Simulation summary

When a Cl atom (bonded to Si, and to Al of the surface; one of 2 alike) of intact adsorbed SiH2Cl2 on AlN(0001), with three F for every four top Al atoms (coverage 1.00 per nm²) is calculated with r²SCAN ΔSCF on r²SCAN+rVV10 geometries (remark: not checked against measurements; the slab has an unscreened polarization field; at best metastable, as a reacted form is lower; a bond of the surface opens), the Cl 2p3/2 binding energy shift relative to Cl bonded to Si in gas-phase SiH₂Cl₂ is 0.38 eV, the Cl 2p3/2 CLS in the initial-state approximation, relative to Cl bonded to Si in isolated SiH₂Cl₂ molecules is 1.88 eV and the core-hole screening part of the Cl 2p3/2 CLS relative to Cl bonded to Si in an isolated SiH₂Cl₂ molecule is -1.50 eV.
We ran HSE06 on r²SCAN geometries on interstitial Li at the core of the 30° Shockley partial dislocation with Si core atoms in silicon carbide in F-43m, no. 216 (Burgers vector 1/6⟨112⟩, line along ⟨110⟩, glide plane (111), core structure: glide set, with its core atoms paired along the line, one defect per 12.3 Å of line) (remark: the same calculation in r2SCAN missed its lab check in Si) and found that its segregation energy to the dislocation with EF at VBM + 0.77 eV, sign chosen so that positive means attraction is 0.81 eV and its segregation energy to the dislocation with EF at VBM + 2.23 eV, sign chosen so that positive means attraction is 0.81 eV.
We ran optB88-vdW//rev-vdW-DF2 on the splitting of adsorbed Al(C2H5)2Cp into adsorbed Al(C₂H₅)₂ and adsorbed cyclopentadienyl on Al/Sc-terminated Al₃Sc(111) (remark: the same calculation in rev-vdW-DF2 missed its lab check; an adsorbate's ring lies on the surface, and has nearly left its metal) and found that its Ea from the adsorbed reactant is 0.06 eV.
When SiH3(NMe2) adsorbed on Ge(111), with one Cl on each top Ge atom (coverage 0.80 per nm², intact) is calculated with HSE06-D3//r²SCAN+rVV10 (remark: not checked against measurements), the adsorption energy (negative if bound) is -0.38 eV.
When a niobium-on-gallium substitution (Nb_{Ga}) in zinc-blende gallium phosphide (net spin 2 μB at charge 0 and 1 μB at charge -1) is calculated with HISS (remark: the spin is unsure), the ΔQ (0/-1) is 0.94 amu^½ Å and the maximum atomic displacement between charge states 0 and -1 is 0.03 Å.
We ran r²SCAN-D4/SMD//B3LYP-D4 on breaking of the silicon-oxygen (Si-O) bond of the SiGe model cluster SiH(GeH₃)₂-OH by OH⁻ in water (3 further explicit waters, etchant at 1 mol/L, associative path) (remark: this method missed its lab check) and found that its G_rel of the reactant complex (RC) at 25 °C, with the infinitely separated reactants set to zero is -21.9 kJ/mol, its ΔG‡(TS1) vs. separated reactants (Si–O formation, 25 °C) is 32.3 kJ/mol, its G_rel of the intermediate (adduct, 25 °C, separated reactants as reference) is 0.2 kJ/mol, its ΔG(TS2, Si–O cleavage + H transfer) vs. separated reactants at 25 °C is 35.0 kJ/mol and its Gibbs free energy of the product complex relative to the separated reactants at 25 °C is -20.9 kJ/mol.
We ran rev-vdW-DF2 on SiCl2OC(CH3)(CHC(CH3)(O)) adsorbed on Sc/Si-terminated ScSi(010) (axes c < a < b) (remark: this method missed its lab check) and found that its ΔEf (references: CH₄(g), H₂O(g), SiH₄(g), HCl(g), H₂(g)) is -0.69 eV.
When an oxygen-on-phosphorus substitution neighboring antisite phosphorus on the indium sublattice (O_{P}–P_{In}) in zinc-blende indium phosphide (charge +1, C3v symmetry, local vibrational mode: the 3rd highest of 7 found about its light atoms) is calculated with PBEsol at r²SCAN's lattice (remark: further local modes may be missing), the vibrational wavenumber in the harmonic approximation using a cell with 64 sites and a single k point is 366 cm⁻¹.
We ran r²SCAN+rVV10//rev-vdW-DF2 on Ni(CO)4 adsorbed on Ni/Si-terminated NiSi(111) precovered with 5.2 Cl per nm² (1.16 nm² cell) (remark: the same calculation in rev-vdW-DF2 missed its lab check on clean surfaces; an adsorbed state may be short-lived; it binds differently on the clean surface) and found that its adsorption energy penalty vs. the clean surface (positive = weaker binding) is 1.04 eV.
We ran r²SCAN on cubic BN (F-43m) doped with Si on 1.56% of the N sites (1.3×10²¹ cm⁻³) (periodic array of neutral dopants, at the undoped r2SCAN lattice, site symmetry 3m, no spin-orbit coupling) (remark: not checked against measurements; another form is close in energy, and other methods may prefer it; one dopant per cell can't show mixed charge states) and found that its number of free carriers per dopant atom in the host bands is 0.00.
When Al on Hf's site next to Sc on Hf's site in HfO2 in Pca21 (charge -1, spin 1/2, about C1 symmetry, nucleus: Hf with 7 O at 2.05 to 2.25 Å, 3.61 Å from the atom with the most spin) is calculated with HSE06 (remark: this charge is never the stable one; the electron may be partly the host's own; the isotropic part lacks core polarization), the isotropic component of the ¹⁷⁷Hf hyperfine tensor is -6.58 MHz and the ¹⁷⁷Hf dipolar HFC A_dip (A∥ = A_iso + 2A_dip) is 0.23 MHz.
We ran RPBE//rev-vdW-DF2 on HCOOH* → CHOH* + O* on Mo(321) precovered with 9.0 CO/nm² (1.11 nm² cell) (remark: the layer has a lower arrangement that the search missed; the barrier may be too high, as the path starts above the reactants' lowest state; the layer rearranges into a higher form than its reference, and a lower one may exist; the search may have missed a lower arrangement of the layer; any barrier to entering the layer is left out) and found that its TS energy vs. gas-phase reactant is 0.26 eV.
When substitutional silver (Ag_{C}) in cubic diamond (carbon) (charge -1, spin 1, about C3v symmetry, nucleus: C with 4 C at 1.51 to 1.55 Å, 3.98 Å from the atom with the most spin, mean of 3 alike) is calculated with r²SCAN on HSE06 geometries (remark: in a test radical the isotropic part was over 25% off the all-electron value), the ¹³C isotropic hyperfine parameter a_iso is 13.5 MHz and the axial component b of the carbon-13 hyperfine tensor (A∥ = a + 2b) is 1.48 MHz.
We ran r²SCAN on C on O's site next to interstitial Cu in α-quartz SiO2 in P3221 (net spin 1 μB at charge -2 and 0 μB at charge -3, in a metastable form at charge -2) (remark: one charge is never the lowest (negative U); an unsure charge correction; such barriers missed their lab check, and real ones can be far lower) and found that its electron capture barrier Eb (classical, CCD, initial charge state q = -2) is 0.05 eV and its nonradiative electron capture barrier in the Marcus approximation, charge state -2 before capture is 0.11 eV.
When the reaction N-H* + WF6 → N-WF5* + HF (first ligand exchange) on β-Si₃N₄(10-10) with NH₂ at 4.5 × 10¹⁴ cm⁻² and NH at 4.5 × 10¹⁴ cm⁻² (1.32 nm² cell) is calculated with HSE06-D3(BJ)//r²SCAN+rVV10 (remark: not checked against measurements; other bonds change too), the final-state energy with the by-product desorbed, referenced to the isolated reactants is -1.10 eV, the relative energy of the adsorbed product state before desorption (separated reactants = 0) is -1.63 eV and the energy change on desorption of the product molecule (adsorbed → gas) is 0.54 eV.
We ran HSE06 on a lithium-on-gallium substitution neighboring a silicon-on-gallium substitution (Li_{Ga}–Si_{Ga}) in β-gallium oxide (in its lowest form at each charge) (remark: the supercell may bias an open shell's anisotropy; not checked against measurements) and found that its CTL (+1/0) referenced to the valence band edge, cell volume changed hydrostatically by -1.5% is 1.114 eV, its CTL (+1/0) referenced to the valence band edge, cell volume changed hydrostatically by +1.5% is 1.130 eV, its thermodynamic transition level ε(+1/0) relative to the valence band maximum under -2% biaxial strain in the (001) plane is 1.102 eV, its thermodynamic transition level ε(+1/0) relative to the valence band maximum under +2% biaxial strain in the (001) plane is 1.036 eV, its defect level E(+1/0) − Ev, uniaxially stressed along [100] to -1% strain is 1.127 eV and its defect level E(+1/0) − Ev, uniaxially stressed along [100] to +1% strain is 1.115 eV.
When an O atom (bonded to 3 In and 1 Ga; 3.00 Å from the defect) at an O vacancy (charge +2; the missing O was bonded to 2 In and 1 Ga; nearest metals Ga at 2.0 Å, In at 2.5 Å, In at 3.0 Å, In at 3.2 Å and Ga at 3.4 Å) in amorphous In-Ga oxide (In:Ga = 3:1) is calculated with r²SCAN (remark: such values missed their lab check; a learned potential made the glass; includes a lasting rearrangement of the glass), the C_Q(¹⁷O) is 2.45 MHz and the quadrupolar asymmetry is 0.28.
When a Cl atom (bonded to Ir of the surface) of reacted GaCl3 (split into Cl2Ga (on Ir) and Cl (on Ir)) on (2×2)-O_fcc/Ir(111) at θ_O = 0.25 (coverage 0.98 per nm²) is calculated with r²SCAN on r²SCAN+rVV10 geometries (remark: other products may be lower), the ground-state QTAIM charge of Cl is -0.39 e, the q_Bader(Cl) with the core hole (hole charge included) is 0.06 e and the ΔN_Bader of the adsorbate (core-hole state minus ground state, overestimates charge transfer) is 0.62.
When an adatom of Cr on free-standing monolayer 1T-SnS2 is calculated with HSE06 (remark: such sites, shapes and spins missed their lab check), the net spin magnetic moment (q = +2) is 4 μ_B, the distance from Cr to the nearest S atom, charge state q = +2 is 2.33 Å, the out-of-plane height of Cr above the monolayer's outer atomic plane in the +2 charge state is 1.33 Å, the q_Bader(Cr), charge state +2 is 1.24 e, the net spin magnetic moment (q = +1) is 3 μ_B and the distance from Cr to the nearest S atom, charge state q = +1 is 2.31 Å.
When a silicon-on-oxygen substitution (Si_{O}) in indium gallium zinc oxide in R3m, no. 160 (on the 3a site with 1 Zn + 3 In neighbours at a mean 2.13 Å) is calculated with r²SCAN with HSE06 band edges (remark: a lower state may be missing; an unsure finite-size correction; such peaks were too low in GaN), the Eem (radiative e⁻ capture, initial charge +6) is 1.03 eV.
We ran PBEsol ΔSCF on r²SCAN+rVV10 geometries on an O atom (bonded to 3 Ta of the surface; one of 3 alike) of reacted RuO4 (split into ORu (on Ta) and 3 × O (on Ta)) on bare Ta(110) (coverage 0.81 per nm²) (remark: not checked against measurements; other products may be lower) and found that its BE(O 1s) + Φ(adsorbate-free surface) − BE(O 1s, O bonded to Ru in RuO₄ gas) is -3.78 eV.
We ran r²SCAN on an O atom (bonded to 1 Ga and 2 Zn at 1.81 to 1.94 Å) in amorphous Ga-Zn-O with Ga:Zn = 1:1 (defect-free, quenched sample 8) (remark: such values missed their lab check; a learned potential made the glass; the sign means little, as η is near 1) and found that its C_Q(¹⁷O) is 3.69 MHz and its quadrupolar asymmetry is 0.92.
When an O atom (bonded to 1 Ga and 3 Zn; 3.01 Å from the defect) at interstitial H (charge -1; as a hydroxyl; nearest metals In at 2.5 Å, Zn at 2.6 Å, In at 2.7 Å, In at 2.7 Å and Zn at 2.8 Å) in amorphous In-Ga-Zn-O (In:Ga:Zn = 1:2:1) is calculated with r²SCAN (remark: such values missed their lab check; a learned potential made the glass; it may ionize in a larger cell; metals trap two of the electrons, and in HSE06 such forms are almost never as stable as charge +1; includes a lasting rearrangement of the glass), the C_Q(¹⁷O) is 2.11 MHz and the quadrupolar asymmetry is 0.51.
We ran PBEsol on polar o-HfO₂ with 6.25% of the cations replaced by La and 1.56% of the O sites left vacant as compensation ((111) film at +1% biaxial strain, one quasi-random Hf30La2O63 cell, uniform polarization reversal through the tetragonal structure) (remark: the same calculation in r2SCAN+rVV10 missed its lab check; real films switch at far lower fields) and found that its intrinsic coercive field for forward switching, from the steepest slope of the energy path is 11.9 MV/cm and its Ec (intrinsic, max. path slope, backward) is 9.7 MV/cm.
We ran r²SCAN on NiAl (CsCl prototype), Σ5 (210)[001] symmetric tilt GB, Co on Al site (substituting for Al 2.1 Å from the boundary plane, one solute atom per 0.73 nm²) (remark: not checked against measurements) and found that its E_seg vs. substitutional solute in bulk NiAl (E_seg < 0: segregation favored) is -0.03 eV.
We ran r²SCAN-D4/SMD//B3LYP-D4 on H₂O + TiF₃(OSi(OH)₃) → Si(OH)₄ + TiF₃(OH) (in water) (undissociated molecules at 1 mol/L in pure water, no explicit solvent) (remark: checked against only a few measurements) and found that its reaction Gibbs energy ΔrG at 25 °C is -0.6 kJ/mol.
When a palladium-on-aluminum substitution (Pd_{Al}) in corundum (alumina) (charge 0, spin 1/2, about C1 symmetry, nucleus: O with 3 Al at 1.82 to 1.96 Å and 1 Pd at 2.14 Å, 2.14 Å from the atom with the most spin) is calculated with r²SCAN on HSE06 geometries (remark: in a test radical the isotropic part was over 25% off the all-electron value), the ¹⁷O isotropic hyperfine coupling constant is -80.3 MHz and the anisotropic ¹⁷O hyperfine coupling constant b (A∥ = a + 2b) is -26.1 MHz.
When an O atom (bonded to 4 Zn; 3.15 Å from the defect) at an O vacancy holding one H (charge -1; as H on metal; the missing O was bonded to 5 Zn; nearest metals Zn at 2.0 Å, Zn at 2.0 Å, Zn at 2.2 Å, Zn at 2.4 Å and Zn at 2.5 Å) in amorphous Ga-Zn-O with Ga:Zn = 1:5 is calculated with HSE06 on r²SCAN geometries (remark: such values missed their lab check; a learned potential made the glass; it may ionize in a larger cell; metals trap two of the electrons, and in HSE06 such forms are almost never as stable as charge +1), the C_Q(¹⁷O) is -3.48 MHz.
We ran transition-state theory on HSE06-D3(BJ)//r²SCAN+rVV10 on the reaction H2S(g) → SH* + H* (dissociative adsorption) at two atoms of one trimer (bare As and bare As) on clean GaAs(111)B(2×2) slab (1.66 nm² cell) (remark: r2SCAN+rVV10 missed its lab check on barriers) and found that its log10 of the gas-surface reaction rate in s⁻¹ per free site at a reactant gas pressure of 1 Torr and 400 °C is -8.6, its log10 of the gas-surface reaction rate in s⁻¹ per free site at a reactant gas pressure of 1 Torr and 550 °C is -6.4, its log10 of the gas-surface reaction rate in s⁻¹ per free site at a reactant gas pressure of 1 Torr and 700 °C is -4.9, its log10(k/s⁻¹) from the adsorbed state at 400 °C is -2.3, its log10(k/s⁻¹) from the adsorbed state at 550 °C is 0.1 and its log10(k/s⁻¹) from the adsorbed state at 700 °C is 1.8.
We ran rev-vdW-DF2 on Rh(C2H4)Cp adsorbed on Rh(100) (remark: a bond is so stretched that an adsorbate may be little more than its pieces; a pose with a barely broken bond is lower; some starts fell apart, so it may be short-lived) and found that its sum of net atomic Bader charges over the adsorbate is -0.37 e, its ΔΦ_ads at an area of 1.16 nm² per adsorbate is -1.04 eV and its wavenumber of the stiffest harmonic adsorbate mode is 3103 cm⁻¹.
When Mo on Zn's site in wurtzite ZnO in P63mc (charge +3, spin 1/2, about Cs symmetry, nucleus: Zn with 4 O at 1.90 to 2.20 Å, 3.12 Å from the atom with the most spin, mean of 2 alike) is calculated with HSE06 (remark: the isotropic part lacks core polarization), the principal component of A(⁶⁷Zn) with the smallest absolute value is 13.8 MHz, the ⁶⁷Zn principal hyperfine coupling constant (intermediate in magnitude) is 13.9 MHz and the ⁶⁷Zn HFC tensor eigenvalue of greatest magnitude is 15.1 MHz.
When Si–N bond rupture upon HF attack on the silicon nitride model compound SiF₃-NHSi(NH₂)₃ in aqueous media (3 further explicit waters, etchant at 1 mol/L, an alternative to the lowest path found, associative path) is calculated with PBE0-D3(BJ)/SMD//B3LYP-D4 (remark: this method missed its lab check; ωB97M-V's Si-N barriers are far below those from measured etch rates), the ΔG‡ at 25 °C (maximum rise in G from the reactants or any prior minimum) is 48.7 kJ/mol.